Computed values

* monoclinic Cs6Zn2O5 [Cm]: HSE06 hybrid DFT calculated direct band gap 3.19 eV
* delafossite AgScO2 [R-3m]: r²SCAN+rVV10 calculated direct band gap 3.20 eV
* Sr3(BO3)2 [R-3c]: r2SCAN meta-GGA calculated direct band gap 5.21 eV
* monoclinic Y2O2(SO4) (yttrium oxysulfate) [C2/c]: HSE06 hybrid DFT calculated direct band gap 7.05 eV